First-principles data

When a Hf atom (bonded to 3 O at 1.99 to 2.12 Å and 2 Ti at 2.87 to 3.12 Å; 2.5 Å into the monoclinic HfO2(001) from the electrode's outer plane) in a stack of TiN(111)/m-HfO₂(001)/TiN(111) stack is calculated with PBEsol ΔSCF on r2SCAN geometries (remark: atoms' shifts narrowly missed their lab check; one small model of the interface; a final state screened by an electron from the metal, up to 1 eV under the poorly screened one; the oxide's binding energies are probably too high), the Hf 4f core-level shift relative to the free HfF₄ molecule (solid BE from E_F, molecular BE from E_vac) is -9.26 eV.